Computed values

an O vacancy near the interface of Al2O3 on Ga-terminated GaAs(001), 0.1 Å into the amorphous Al2O3 from interface 2, the lower cation-terminated (001) face of GaAs against Al2O3, at a site bonded to 1 Al + 2 Ga; r2SCAN meta-GGA (remark: one site in one model; a metastable level in HSE06; a lower structure may be missing; the same calculation in HSE06 missed its lab check); +2/+1 trap level above the GaAs valence band edge 0.45 eV
alpha-Al2O3 in R-3c, Be on Al's site, charge +2, spin 3/2, about C3 symmetry; HSE06 hybrid DFT; total spin population on the Al atoms -0.06 electrons; total spin population on the Be atoms -0.01 electrons; total spin population on the O atoms 3.06 electrons
OH/H-terminated AlN(101̄0) (one OH on each surface Al, one H on each surface N), band of the C-H stretch of CH3 bonded to N (the highest in wavenumber of 3 such; one mode per cell) at the reacting site after the step O-H* + Hf(NMe2)4 → O-Hf(NMe2)3* + HNMe2, 0.9 nm² cell; GGA-PBEsol (remark: not checked against measurements; the product may have lower forms); per-cell infrared absorption intensity for light polarized normal to the surface 0.5 km/mol
a-GaZnO (Ga:Zn = 2:1), O atom (bonded to 3 Ga; 1.66 Å from the defect) at an O vacancy with one H 3.4 Å away (charge +1; as H on metal; the missing O was bonded to 2 Ga and 1 Zn; the metals nearest to the vacant site are Ga at 1.7 Å, Ga at 2.0 Å, Zn at 2.1 Å, Ga at 3.3 Å and Zn at 3.4 Å); r2SCAN meta-GGA (remark: not checked against measurements; a learned potential made the glass; without the cell's charged background, about 0.2 eV higher per unit of positive charge; with the core hole its sign may differ); initial-state O 1s core-level shift (CLS) from the mean O binding energy in the defect-free film 0.61 eV; ΔEB(O 1s, initial state) with respect to the same site in the defect-free cell -0.19 eV
baddeleyite-type HfO₂, Liᵢ-Al_Hf complex, charge +1, spin 1/2, about C1 symmetry, nucleus: O with 1 Al at 1.90 Å, 1 Li at 1.92 Å, 1 O at 2.17 Å and 2 Hf at 2.20 to 2.74 Å, with the most spin; r2SCAN on HSE06 geometries (remark: in a test radical the isotropic part was over 25% off the all-electron value); ¹⁷O isotropic hyperfine coupling constant -82.1 MHz; A_dip(¹⁷O) (A∥ = A_iso + 2A_dip) -79.5 MHz
InP, Rh_In center, net spin 0 μB at charge +2 and 1 μB at charge +1; r2SCAN meta-GGA (remark: such barriers missed their lab check, and real ones can be far lower); Marcus electron-capture barrier, q = +2 1.15 eV; classical thermal barrier for hole capture from the 1D configuration-coordinate model, starting charge state +1 0.01 eV; Marcus barrier height for hole trapping at the defect with charge +1 0.01 eV
Si, Niᵢ-Se_Si complex, charge +1, spin 1/2, about Cs symmetry, nucleus: Si with 4 Si at 2.35 to 2.36 Å, 9.17 Å from the atom with the most spin; DD-PBE0 on HSE06 geometries (remark: probably depends on the cell's size; the isotropic part lacks core polarization); isotropic ²⁹Si hyperfine parameter A_iso -17.5 MHz; b(²⁹Si) (A∥ = a + 2b) -1.00 MHz
MoO₂Br₂ adsorbed on Si-terminated Mo₃Si(110) precovered with 14.8 H per nm², 1.35 nm² cell; rev-vdW-DF2 (remark: the layer rearranges into a higher form than its reference, and a lower one may exist); molybdenum–oxygen bond length in the adsorbate 2.05 Å
(0001)-oriented β-Si₃N₄ with surface concentrations of 6.0 × 10¹⁴ OH/cm² and 6.0 × 10¹⁴ NH/cm², C atom (bonded to 2 H, C and Ga; one of 3 alike) of intact adsorbed GaEt3, coverage 0.67 per nm²; r2SCAN on r2SCAN+rVV10 geometries (remark: the surface is metastable, as it has a lower form); Bader charge on C in the ground state -0.35 e; final-state Bader charge of C, including the core-hole charge -1.17 e; extra electrons in the adsorbate's Bader volumes with the core hole relative to the ground state (overestimate of charge transfer) 0.07; spread of the C 1s initial-state shifts across like atoms (highest minus lowest) 0.18 eV
4H-SiC in P63mc, Ir on Si's site, 4H polytype, charge -1, spin 1, on the hexagonal site of Si, about Cs symmetry, nucleus: Si with 4 C at 1.84 to 1.89 Å, 3.12 Å from the atom with the most spin; HSE06 hybrid DFT (remark: the ground state is unsure; the isotropic part lacks core polarization); isotropic ²⁹Si hyperfine parameter A_iso -11.6 MHz; b(²⁹Si) (A∥ = a + 2b) -0.80 MHz
amorphous InGaZnO4 of low density (5.24 g/cm³), In atom (neighbours O at 2.02, 2.09, 2.12, 2.19 and 2.21 Å; nearest metal In at 3.17 Å; 4.44 Å from the defect) at an O vacancy holding one H (charge 0; as H on metal; the missing O was bonded to 1 In and 2 Zn; nearest metals Zn at 1.6 Å, Zn at 2.0 Å, In at 2.1 Å, Zn at 3.8 Å and In at 4.0 Å); r2SCAN meta-GGA (remark: not checked against measurements; a learned potential made the glass; it may ionize in a larger cell; this method's Ga and In couplings were 30 to 70% too small in two measured radicals; the isotropic part lacks core polarization; this form is never the stable one in HSE06); isotropic hyperfine constant A_iso of ¹¹⁵In 148 MHz; smallest-magnitude principal value of the ¹¹⁵In hyperfine tensor 147 MHz; principal hyperfine parameter Aii of ¹¹⁵In (second largest in magnitude) 148 MHz; ¹¹⁵In A-tensor principal value (largest by absolute value) 150 MHz
amorphous In2O3, In atom (bonded to 5 O; to 6 O without the defect; 2.78 Å from the defect) at interstitial H (charge -1; as H on metal; nearest metals In at 1.9 Å, In at 2.0 Å, In at 2.8 Å, In at 3.0 Å and In at 3.3 Å); LAK on r2SCAN geometries (remark: such values missed their lab check, which had only other elements; a learned potential made the glass; usually not the lowest form at this charge); QCC C_Q for In-115 334 MHz